Computed values

With r²SCAN on HSE06 geometries, we obtain for a H interstitial defect paired with Si on the N site (H_i–Si_N) in β-silicon nitride (charge +1, spin 1/2, on the N site with 3 Si at a mean 1.74 Å, about Cs symmetry, nucleus: N with 3 Si at 1.75 to 1.77 Å, 2.57 Å from the atom with the most spin, mean of 2 alike) (remark: this charge is never the stable one) an e²Qq/h (¹⁴N) of -1.82 MHz and an integrated spin magnetization in the atom's Voronoi volume of 0.125 electrons.